DFT results

Co diffusion along the coincidence interface of Cu(111) with N-terminated TiN(111), matched at 4:3 surface cells, rotated by 30°, TiN strained by -2.4% and -2.4%
functional: RPBE
remark: the same calculation in r2SCAN missed its lab check; an idealized interface
diffusion activation energy along [-101], including any defect formation: 0.98 eV
diffusion activation energy along [1-21], including any defect formation: 0.98 eV
minimum activation energy over directions, referenced to bulk diffusion: -0.86 eV
activation energy in the easiest direction minus the bulk value, plus the segregation energy: -1.17 eV

Th diffusion in fcc Ir along the Σ3 (112) symmetric tilt grain boundary with tilt axis [1-10]
functional: r²SCAN
remark: this method missed its lab check
diffusion activation energy along [1-10], including any defect formation: 2.73 eV
diffusion activation energy along [11-1], including any defect formation: 3.57 eV
minimum activation energy over directions, referenced to bulk diffusion: -0.26 eV
activation energy in the easiest direction minus the bulk value, plus the segregation energy: -2.46 eV

Ti lattice diffusion in face-centred cubic Rh
functional: GGA-PBEsol
remark: the same calculation in r2SCAN missed its lab check
Arrhenius activation energy for diffusion, including any point-defect formation term: 4.07 eV

diffusion of ruthenium along the Σ3 (112)[1-10] symmetrical tilt grain boundary in body-centered cubic molybdenum
functional: RPBE
remark: the same calculation in r2SCAN missed its lab check
diffusion activation energy along [1-10], including any defect formation: 3.53 eV
diffusion activation energy along [11-1], including any defect formation: 3.56 eV
minimum activation energy over directions, referenced to bulk diffusion: 0.04 eV
activation energy in the easiest direction minus the bulk value, plus the segregation energy: -0.37 eV

Sc diffusion in bulk Ru
functional: r²SCAN
remark: this method missed its lab check
Arrhenius activation energy for diffusion, including any point-defect formation term: 4.81 eV

self-diffusion in pure bulk tungsten
functional: GGA-PBEsol
remark: the same calculation in r2SCAN missed its lab check
Arrhenius activation energy for diffusion, including any point-defect formation term: 5.15 eV

C diffusion along the Σ13 (431)[-111] symmetric tilt grain boundary in fcc Cu
functional: r²SCAN
remark: this method missed its lab check
diffusion activation energy along [-111], including any defect formation: 0.84 eV
diffusion activation energy along [2-57], including any defect formation: 1.12 eV
minimum activation energy over directions, referenced to bulk diffusion: -0.32 eV
activation energy in the easiest direction minus the bulk value, plus the segregation energy: -1.18 eV

in-plane In diffusion at the Ir(111)/TiN(111) coincidence interface (Ti-terminated TiN), 16:13 lattice match, 13.9° rotation, strains of 0.8% and 0.8% in TiN
functional: RPBE
remark: the same calculation in r2SCAN missed its lab check; an idealized interface; metastable, as the host can rebuild around the defect
diffusion activation energy along [-101], including any defect formation: 3.29 eV
diffusion activation energy along [1-21], including any defect formation: 3.29 eV
minimum activation energy over directions, referenced to bulk diffusion: -0.38 eV
activation energy in the easiest direction minus the bulk value, plus the segregation energy: -0.77 eV